According to r²SCAN, Ag1 O2 Pd1 [No. 166] has an average DOS within approximately ±0.2 eV of the Fermi level of 0.709 states/eV per atom, a mean Fermi speed of 2.526 10⁵ m/s, an intraband plasma frequency ωp (isotropic average) of 3.728 eV, a basal-plane Drude plasma energy ħω_p of 4.009 eV, a Drude plasma energy ħω_p along the c axis of 3.089 eV and an orientationally averaged ρλ figure of merit of 11.99 10⁻¹⁶ Ω m². At the PBEsol level, Al4 Ba1 [No. 139] shows an average DOS within approximately ±0.2 eV of the Fermi level of 0.279 states/eV per atom, a shear modulus (VRH average) of 34.38 GPa, a polycrystalline Young's modulus (Hill) of 85.55 GPa, an elastic modulus C11 of 92.68 GPa, an elastic modulus C12 of 30.86 GPa and an elastic modulus C13 of 35.52 GPa. According to HISS+SOC, Ca1 Ga3 Li1 Ru1 [No. 160] ((0001) biaxial strain, ε∥ = +1.5%, ε⊥ = 0) has an average DOS within approximately ±0.2 eV of the Fermi level of 0.395 states/eV per atom, a strain energy Es of 4.374 meV/atom and an average of the two in-plane principal stresses (tension taken as positive) of 2.579 GPa. At the r2SCAN+SOC level, In4AlN2Sb3 [R3m] (on the lattice of In4AlN2As3) (remark: doubtful) shows an average DOS within approximately ±0.2 eV of the Fermi level of 0.155 states/eV per atom. At the mBEEF level, Sc1 Ti3 [No. 63] shows an average DOS within approximately ±0.2 eV of the Fermi level of 0.815 states/eV per atom. According to LDA, Ca5Mg [P4/mmm] has an average DOS within approximately ±0.2 eV of the Fermi level of 1.242 states/eV per atom. At the PBEsol level, Pd3Ag [Pm-3m] shows an average DOS within approximately ±0.2 eV of the Fermi level of 1.030 states/eV per atom, an intraband plasma frequency ωp (isotropic average) of 6.635 eV and an orientationally averaged ρλ figure of merit of 6.325 10⁻¹⁶ Ω m². According to PBEsol, HfTa2Mo [P4/mmm] has an average DOS within approximately ±0.2 eV of the Fermi level of 1.249 states/eV per atom, a mean Fermi speed of 4.106 10⁵ m/s, a shear modulus (VRH average) of 40.87 GPa, a polycrystalline Young's modulus (Hill) of 113.9 GPa, an elastic modulus C11 of 293.7 GPa and an elastic modulus C12 of 126.0 GPa. At the HSE06 level, Au2 In3 [No. 164] shows an average DOS within approximately ±0.2 eV of the Fermi level of 0.309 states/eV per atom. At the PBEsol level, Ir1 Mo2 Ti1 [No. 216] shows an average DOS within approximately ±0.2 eV of the Fermi level of 0.811 states/eV per atom, a mean Fermi speed of 3.339 10⁵ m/s, a shear modulus (VRH average) of 106.2 GPa, a polycrystalline Young's modulus (Hill) of 281.0 GPa, an elastic modulus C11 of 412.0 GPa and an elastic modulus C12 of 190.8 GPa. At the HSEsol level, BaCdPt2Al [I-4m2] (on the lattice of BaCdPt2In) shows an average DOS within approximately ±0.2 eV of the Fermi level of 0.385 states/eV per atom. According to AM05+SOC, Cu2 Pt1 [No. 227] has an average DOS within approximately ±0.2 eV of the Fermi level of 0.363 states/eV per atom.